Computed values

ordered Ga0.7Al0.3 [P-1], neutral missing Ga atom (site 2 of 4), 30-atom cell, Ga-rich
functional: r2SCAN+D4+SOC
remark: doubtful: it includes the strain energy of another functional's geometry
formation energy: 0.06 eV

TaMoCuAl8 intermetallic [Cm], neutral missing Al atom (next to 8 Al, 2 Cu and 2 Ta), 33-atom cell, from the pure elements
functional: MACE-MPA-0 (machine-learned potential)
formation energy: 1.23 eV

Mg2YSnN (magnesium yttrium tin nitride) [P4/mmm], neutral Sn-on-Y antisite defect, 30-atom cell, from the pure elements
functional: PET-OMat-S (machine-learned potential)
formation energy: 3.48 eV

RbInBiH [R3m], neutral H vacancy, 32-atom cell, from the pure elements
functional: SevenNet-0 (machine-learned potential)
formation energy: 0.21 eV

Nb2F5 (niobium fluoride) [Im-3m], neutral missing F atom (site 2 of 2), 42-atom cell, Nb-rich
functional: GGA-PBEsol
formation energy: 2.00 eV

Ga6N5P [R3], neutral missing N atom (site 1 of 3), 24-atom cell, from the pure elements
functional: MACE-MPA-0+D3(BJ) (machine-learned potential)
formation energy: 2.70 eV

GeSi11 [P31m], neutral Ge-on-Si antisite defect (site 4 of 5), 36-atom cell, Si-rich
functional: LAK
remark: doubtful: it includes the strain energy of another functional's geometry
formation energy: -0.19 eV

ordered Sc2Cd0.5Zn0.5O4 [F-43m], neutral missing O atom (next to 3 Sc and 1 Zn), 28-atom cell, from the pure elements
functional: vdW-DF2
formation energy: 5.71 eV